Compound  Case  Method  Remark  Result
Zn₂SnO₄ (P₄₁₂₂), with 12.5% of Sn replaced by Ta (1.5 × 10^21 cm^-3)  neutral dopants arranged periodically, fixed undoped r2SCAN cell, without spin-orbit interaction  LAK on r²SCAN geometries  not checked against measurements  shift of the valence band edge on doping (aligned at the host's cores) -0.075 eV; spectral weight kept by the valence band edge 97 %; share of the valence band edge on Ta 0.1 %; shift of the conduction band edge on doping (aligned at the host's cores) 0.080 eV; spectral weight kept by the conduction band edge 97 %; share of the conduction band edge on Ta 1.0 %
3C-SiC:Pb (F-43m, 1.56% of C sites, [Pb] = 7.6×10²⁰ cm⁻³)  neutral dopants arranged periodically, fixed undoped r2SCAN cell, without spin-orbit interaction  HSE06 on r²SCAN geometries  not checked against measurements  shift of the valence band edge on doping (aligned at the host's cores) -0.134 eV; spectral weight kept by the valence band edge 85 %; share of the valence band edge on Pb 1.0 %; shift of the conduction band edge on doping (aligned at the host's cores) -0.032 eV; spectral weight kept by the conduction band edge 97 %; share of the conduction band edge on Pb 2.0 %
AlSb:Te (F-43m, [Te] = 1.1×10²¹ cm⁻³, 6.25% of the Sb sublattice)  periodically arranged neutral impurities, cell dimensions from r2SCAN+rVV10 for the undoped crystal, no spin-orbit interaction  LAK on r²SCAN geometries  not checked against measurements  shift of the valence band edge on doping (aligned at the host's cores) -0.109 eV; spectral weight kept by the valence band edge 97 %; share of the valence band edge on Te 2.6 %; shift of the conduction band edge on doping (aligned at the host's cores) -0.085 eV; spectral weight kept by the conduction band edge 93 %; share of the conduction band edge on Te 6.6 %
GaAs (F-43m) with Hg on 3.12% of the Ga sites (6.9×10²⁰ cm⁻³)  periodic array of neutral dopants, at the undoped r2SCAN lattice, no spin-orbit coupling  HSE06 on r²SCAN geometries  not checked against measurements  shift of the valence band edge on doping (aligned at the host's cores) 0.166 eV; spectral weight kept by the valence band edge 90 %; share of the valence band edge on Hg 4.3 %; shift of the conduction band edge on doping (aligned at the host's cores) 0.041 eV; spectral weight kept by the conduction band edge 97 %; share of the conduction band edge on Hg 0.4 %
2H-MoSe₂ (space group P63/mmc) with O replacing 2.08% of the Se atoms (6.7×10²⁰ cm⁻³)  bulk layered compound, periodic impurities in the neutral charge state, lattice vectors from r2SCAN+rVV10 before doping, SOC off  HSE06 on r²SCAN+rVV10 geometries  not checked against measurements  shift of the valence band edge on doping (aligned at the host's cores) 0.036 eV; spectral weight kept by the valence band edge 96 %; share of the valence band edge on O 1.2 %; shift of the conduction band edge on doping (aligned at the host's cores) 0.035 eV; spectral weight kept by the conduction band edge 90 %; share of the conduction band edge on O 0.2 %
ZnSe:Li (F-43m, [Li] = 1.4×10²¹ cm⁻³, 6.25% of the Zn sublattice)  neutral dopants arranged periodically, fixed undoped r2SCAN cell, without spin-orbit interaction  HSE06 on r²SCAN geometries  not checked against measurements  shift of the valence band edge on doping (aligned at the host's cores) 0.095 eV; spectral weight kept by the valence band edge 98 %; share of the valence band edge on Li 0.6 %; shift of the conduction band edge on doping (aligned at the host's cores) 0.201 eV; spectral weight kept by the conduction band edge 96 %; share of the conduction band edge on Li 0.6 %
Zn₂SnO₄ (P₄₁₂₂) with Sb/(Sb+Zn) = 3.12% (7.7×10²⁰ cm⁻³)  neutral dopants periodically arranged on sites of symmetry 2 with 4-fold oxygen coordination, undoped lattice constants from r2SCAN, SOC omitted  TASK on r²SCAN geometries  not checked against measurements  shift of the valence band edge on doping (aligned at the host's cores) -0.031 eV; spectral weight kept by the valence band edge 97 %; share of the valence band edge on Sb 0.0 %; shift of the conduction band edge on doping (aligned at the host's cores) 0.193 eV; spectral weight kept by the conduction band edge 82 %; share of the conduction band edge on Sb 4.0 %
Zn2SnO4 (P4122) with Ge on 6.25% of the Zn sites (1.5×10²¹ cm⁻³)  periodic array of neutral dopants, site beside 4 O, at the undoped r2SCAN lattice, site symmetry 2, no spin-orbit coupling  TASK on r²SCAN geometries  not checked against measurements; another form is close in energy, and other methods may prefer it  shift of the valence band edge on doping (aligned at the host's cores) -0.021 eV; spectral weight kept by the valence band edge 97 %; share of the valence band edge on Ge 0.1 %
hydrogen-doped α-Ga₂O₃ (R-3c), 4.17% O-site substitution, 2.6×10²¹ cm⁻³  neutral dopants arranged periodically, fixed undoped r2SCAN cell, without spin-orbit interaction  TASK on r²SCAN geometries  not checked against measurements; its carriers are neither clearly free nor bound  shift of the valence band edge on doping (aligned at the host's cores) -0.066 eV; spectral weight kept by the valence band edge 86 %; share of the valence band edge on H 0.4 %; shift of the conduction band edge on doping (aligned at the host's cores) 0.265 eV; spectral weight kept by the conduction band edge 90 %; share of the conduction band edge on H 2.3 %
GaAs:Zr (F-43m, N_Zr = 3.4×10²⁰ cm⁻³, 1.56% of Ga sites)  neutral dopants arranged periodically, fixed undoped r2SCAN cell, without spin-orbit interaction  r2SCAN  not checked against measurements; dopant states pin the Fermi level, so the carrier count is an estimate  shift of the valence band edge on doping (aligned at the host's cores) -0.049 eV; spectral weight kept by the valence band edge 96 %; share of the valence band edge on Zr 1.2 %; spin splitting of the valence band edge (minority minus majority) 0.004 eV; shift of the conduction band edge on doping (aligned at the host's cores) 0.023 eV; spectral weight kept by the conduction band edge 96 %
Zn₂SnO₄ (P₄₁₂₂), with 25% of Sn replaced by Sb (3.1 × 10^21 cm^-3)  neutral dopants arranged periodically, fixed undoped r2SCAN cell, without spin-orbit interaction  HSE06 on r²SCAN geometries  not checked against measurements  shift of the valence band edge on doping (aligned at the host's cores) -0.090 eV; spectral weight kept by the valence band edge 99 %; share of the valence band edge on Sb 0.3 %; shift of the conduction band edge on doping (aligned at the host's cores) -0.575 eV; spectral weight kept by the conduction band edge 95 %; share of the conduction band edge on Sb 14 %
R3m InGaZnO₄ with Ge substituted for 4% of the Zn atoms (4.9×10²⁰ cm⁻³)  Ga/Zn layer-ordered crystal, periodic neutral dopants, pristine r2SCAN cell, no SOC  LAK on r²SCAN geometries  not checked against measurements  shift of the valence band edge on doping (aligned at the host's cores) -0.022 eV; spectral weight kept by the valence band edge 85 %; share of the valence band edge on Ge 0.0 %; shift of the conduction band edge on doping (aligned at the host's cores) -0.067 eV; spectral weight kept by the conduction band edge 98 %; share of the conduction band edge on Ge 0.9 %